Simulation summary

| formula | symmetry | system | theory | remark | result |
|---|---|---|---|---|---|
| MgZn3Zr4Rh4 | I4mm | -1.6% uniaxial strain along [001] | PBEsol | - | min. optical phonon freq. at Γ (imag. as negative) 53.53 cm-1 |
| orthorhombic In2Ga2AlP5 | Imm2 | - | PBEsol | doubtful | total (electronic + ionic) dielectric constant 12.9 |